With r2SCAN, we obtain for a substitutional nitrogen impurity (N_O) in amorphous In-Ga-Zn-O of composition In:Ga:Zn = 2:1:1 (charge +1, as N bonded to an O, with O bonded to Zn at 2.04 Å, In at 2.05 Å, and N bonded to Ga at 1.92 Å, In at 2.13 Å, Zn at 2.20 Å) (remark: a learned potential made the glass) an O–N bond length of 1.512 angstrom, a wavenumber of the highest harmonic normal mode of the defect in a frozen host of 795 cm⁻¹, a net charge on that O (Bader partitioning) of -0.90 e and a net charge on that N (Bader partitioning) of -0.87 e.